formula; system; theory; remark; Arrhenius activation energy for reaction from the adsorbed state (250 °C) [eV]; log10 of the rate constant from the adsorbed state in s⁻¹ at 250 °C; base-10 logarithm of the reverse rate coefficient in s⁻¹ at 250 °C; log₁₀ of the forward reaction rate per surface site (s⁻¹) at 250 °C, back reaction ignored
amorphous SiO2 surface bearing 4.1 OH groups per nm²; "reaction O-H* + Ru(tmm)(CO)3 → O-Ru(CO)3(tmm·H)* (Ru(tmm)(CO)3 = tricarbonyl(trimethylenemethane)ruthenium) at a full inhibitor layer of pivalic acid (bound by tBuCOOH + OH* → C5H9O2* + H2O; 2.8 per nm²), less one molecule per cell,, 1.45 nm² supercell, gas pressure 10 Pa"; transition-state theory on rev-vdW-DF2//r²SCAN+rVV10; "not checked against measurements; an unconfirmed saddle; one patch of a glass that a learned potential made; the slab has a lower form; with estimated vibrations"; 1.53; -1.9; 1.9; -10.2